DFT results

low-density a-InGaZnO4 model with ρ = 5.53 g·cm⁻³, Zn atom (bonded to 4 O; 2.48 Å from the defect) at interstitial H (charge -1; as a hydroxyl; nearest metals Ga at 2.4 Å, Zn at 2.5 Å, Zn at 2.5 Å, Zn at 2.9 Å and Ga at 3.1 Å); LAK on r²SCAN geometries (remark: such values missed their lab check; a learned potential made the glass; it may ionize in a larger cell; metals trap two of the electrons, and in HSE06 such forms are almost never as stable as charge +1; includes a lasting rearrangement of the glass); quadrupole coupling C_Q of ⁶⁷Zn -23.5 MHz